DFT results

crystal, symmetry, method, ΔE relative to R-3c [meV atom⁻¹]
LiNbO3, C2/m, SevenNet-0 (machine-learned potential), 25.37